| Formula | Theory | Remark | Result |
|---|---|---|---|
| Co2AlSi2(0001) on a monoclinic bismuth vanadate (11-1) substrate | r²SCAN+rVV10 with HSE06 band edges | this method failed a lab check: a barrier's change between two metals on one substrate | Φ_Bn 0.751 eV; Φ_Bp 2.39 eV |
| Ru(0001) on Mg-ended KMgF3(001) (cubic perovskite structure) | r²SCAN+rVV10 with HSE06 band edges | - | Φ_Bn 4.54 eV |
| V2GaC(0001) on a copper zinc silicon sulfide (110) substrate | r²SCAN+rVV10 with HSE06 band edges | this method failed a lab check: a barrier's change between two metals on one substrate | Φ_Bn 1.40 eV; Φ_Bp 1.30 eV |
| tantalum diselenide/1L gallium(II) sulfide | r²SCAN+rVV10 with HSE06 band edges | this method failed a lab check: a barrier's change between two contacts, against spectra | Φ_Bn 1.90 eV; Φ_Bp 1.38 eV |
| aluminum(100) on a silver indium oxide (01-12) substrate | r²SCAN+rVV10 with HSE06 band edges | this method failed a lab check: a barrier's change between two metals on one substrate | Φ_Bn -0.159 eV; Φ_Bp 1.78 eV |
| tungsten carbide (10-10) on a SrZn2P2(10-11) substrate | r²SCAN+rVV10 with HSE06 band edges | this method failed a lab check: a barrier's change between two metals on one substrate | Φ_Bn 1.33 eV; Φ_Bp 0.111 eV |
| monolayer MoSe2 on V(110) | r²SCAN+rVV10 with HSE06 band edges | this method failed a lab check: a barrier's change between two contacts, against spectra | Φ_Bn 0.847 eV; Φ_Bp 0.958 eV |
| TaN on CdS(10-10) | r²SCAN with HSE06 band edges | this method failed a lab check: a barrier's change between two contacts on one III–V crystal; this method failed a lab check: a barrier's change between two nitrides or other such compounds on Si or Ge | Φ_Bn 0.197 eV; Φ_Bp 1.97 eV |
| platinum monogermanide (001) on a hexaindium heptasulfide (100) substrate | r²SCAN+rVV10 with HSE06 band edges | this method failed a lab check: a barrier's change between two metals on one substrate | Φ_Bn 0.318 eV; Φ_Bp 0.387 eV |
| Os on GaSb(001) | r²SCAN with HSE06 band edges | this method failed a lab check: a barrier's change between two contacts on one III–V crystal; this method failed a lab check: a barrier's change between two nitrides or other such compounds on Si or Ge | Φ_Bn 0.390 eV; Φ_Bp 0.147 eV |
| platinum silicide (100) on an aluminum nitride (10-10) substrate | r²SCAN+rVV10 with HSE06 band edges | this method failed a lab check: a barrier's change between two metals on one substrate | Φ_Bn 3.03 eV; Φ_Bp 2.61 eV |
| Cmcm ScGe2(010) on P63mc BeO(10-10) | r²SCAN+rVV10 with HSE06 band edges | this method failed a lab check: a barrier's change between two metals on one substrate | Φ_Bn 3.97 eV; Φ_Bp 5.63 eV |
| AuSn(10-11) on a zinc diphosphide (001) substrate | r²SCAN+rVV10 with HSE06 band edges | this method failed a lab check: a barrier's change between two metals on one substrate | Φ_Bn 1.10 eV; Φ_Bp 1.02 eV |
| P-3m1 Ti2O(10-10) on P213 RuSi(100) | r²SCAN+rVV10 with HSE06 band edges | this method failed a lab check: a barrier's change between two metals on one substrate | Φ_Bn 0.427 eV; Φ_Bp 0.269 eV |
| palladium(111) on a lutetium orthovanadate (100) substrate, lattice match 2 | r²SCAN+rVV10 with HSE06 band edges | this method failed a lab check: a barrier's change between two metals on one substrate | Φ_Bn 0.840 eV; Φ_Bp 3.58 eV |
| zirconium diboride (10-11) on a barium chloride (001) substrate | r²SCAN+rVV10 with HSE06 band edges | this method failed a lab check: a barrier's change between two metals on one substrate | Φ_Bn 1.43 eV; Φ_Bp 4.82 eV |
| hafnium ditelluride (0001) on a SrZn2P2(0001) substrate | r²SCAN+rVV10 with HSE06 band edges | this method failed a lab check: a barrier's change between two metals on one substrate | Φ_Bn 1.39 eV; Φ_Bp 0.0579 eV |
| Zr2Se(010) on a LaAsTe(100) substrate | r²SCAN+rVV10 with HSE06 band edges | this method failed a lab check: a barrier's change between two metals on one substrate | Φ_Bn 0.145 eV; Φ_Bp 0.310 eV |
| Y3Ge5(011) on a cadmium tin phosphide (100) substrate | r²SCAN+rVV10 with HSE06 band edges | this method failed a lab check: a barrier's change between two metals on one substrate | Φ_Bn 0.226 eV; Φ_Bp 0.973 eV |
| nickel(111) on a zinc metagermanate (0001) substrate | r²SCAN+rVV10 with HSE06 band edges | this method failed a lab check: a barrier's change between two metals on one substrate | Φ_Bn 1.45 eV; Φ_Bp 3.01 eV |
| platinum monogermanide (001) on a zinc orthostannate (011) [spinel (111)] substrate | r²SCAN+rVV10 with HSE06 band edges | this method failed a lab check: a barrier's change between two metals on one substrate | Φ_Bn 0.569 eV; Φ_Bp 2.25 eV |
| Fm-3m TiN(100) on Pm-3m SrTiO3(100) | r²SCAN+rVV10 with HSE06 band edges | this method failed a lab check: a barrier's change between two metals on one substrate | Φ_Bn 0.118 eV; Φ_Bp 3.22 eV |
| niobium(110) on a gadolinium scandate (001) substrate | r²SCAN+rVV10 with HSE06 band edges | this method failed a lab check: a barrier's change between two metals on one substrate; 4f levels left out | Φ_Bn 1.81 eV; Φ_Bp 4.47 eV |
| C2/m Nb2Se(001) on I23 Bi12GeO20(110) | r²SCAN+rVV10 with HSE06 band edges | this method failed a lab check: a barrier's change between two metals on one substrate | Φ_Bn 0.269 eV; Φ_Bp 3.10 eV |